Computed values

Au12Ag3Ga [P4/mmm, tetragonal], neutral Au-site vacancy (site 5 of 5), 32-atom supercell by OFR2 => electronic DOS in a window of about ±0.4 eV centered on the Fermi energy 0.313 states/eV per atom
Ni2CuSn [Fm-3m] by DFT (PBEsol) => electronic DOS in a window of about ±0.4 eV centered on the Fermi energy 0.575 states/eV per atom
ScHfIrCo [F-43m, cubic], neutral Ir-on-Hf antisite defect, 32-atom supercell by DFT-LDA => electronic DOS in a window of about ±0.4 eV centered on the Fermi energy 0.734 states/eV per atom, spin polarization ratio near the Fermi energy -6.45 %, net spin magnetic moment per cell 6.061 μ_B, highest spin magnetic moment among all atomic sites 0.852 μ_B
Mg2In3MnS8 [R-3m, rhombohedral] by r2SCAN+rVV10 => electronic DOS in a window of about ±0.4 eV centered on the Fermi energy 0.143 states/eV per atom, spin polarization ratio near the Fermi energy 99.75 %, highest spin magnetic moment among all atomic sites 3.982 μ_B
Hf3Si2 [P4/mbm], Pd substituting for Si, 4.17% Pd by r2SCAN meta-GGA => electronic DOS in a window of about ±0.4 eV centered on the Fermi energy 0.628 states/eV per atom
ordered Si0.5Sn0.5 [Pmna, orthorhombic] by MS-B86bl => electronic DOS in a window of about ±0.4 eV centered on the Fermi energy 0.114 states/eV per atom
copper germanium telluride [Cm, monoclinic], Co at the Cu position, on 1 of 10 sublattice sites by r2SCAN+rVV10 => electronic DOS in a window of about ±0.4 eV centered on the Fermi energy 0.206 states/eV per atom, spin polarization ratio near the Fermi energy -3.37 %, net spin magnetic moment per cell 2.028 μ_B, highest spin magnetic moment among all atomic sites 1.928 μ_B
InGa4AlN3As3 [P3, trigonal] by BLYP => electronic DOS in a window of about ±0.4 eV centered on the Fermi energy 0.145 states/eV per atom
Ge2C [I4_1/amd, tetragonal] by DFT (PBEsol) => electronic DOS in a window of about ±0.4 eV centered on the Fermi energy 0.194 states/eV per atom
Sc4AuZnGa2 [R-3m, rhombohedral], neutral Sc-site vacancy (next to 3 Au, 4 Ga and 1 Zn), 32-atom supercell by HSE06 hybrid DFT => electronic DOS in a window of about ±0.4 eV centered on the Fermi energy 0.441 states/eV per atom
Y3IrRhPtZn3 [P3, trigonal], Pd at the Rh position, on 1 of 6 sublattice sites by r2SCAN+rVV10 => electronic DOS in a window of about ±0.4 eV centered on the Fermi energy 0.528 states/eV per atom
Ba2MgPd4Sb3 [P-4m2, tetragonal], neutral B interstitial, 30-atom supercell by HSE06 hybrid DFT => electronic DOS in a window of about ±0.4 eV centered on the Fermi energy 0.319 states/eV per atom
Sc4RhPd3 [P4/mmm, tetragonal], Ni at the Pd position (next to 6 Pd and 8 Sc), on 1 of 12 sublattice sites by r2SCAN meta-GGA => electronic DOS in a window of about ±0.4 eV centered on the Fermi energy 0.611 states/eV per atom
RhPtNiAl3 [P4mm, tetragonal] by r2SCAN meta-GGA => electronic DOS in a window of about ±0.4 eV centered on the Fermi energy 0.370 states/eV per atom
ScPd4As2 [P4_2/mnm, tetragonal], Si at the As position, on 1 of 8 sublattice sites by r2SCAN+SOC => electronic DOS in a window of about ±0.4 eV centered on the Fermi energy 0.543 states/eV per atom
Ti2WMoC3 [P1, triclinic] by BEEF-vdW => electronic DOS in a window of about ±0.4 eV centered on the Fermi energy 0.370 states/eV per atom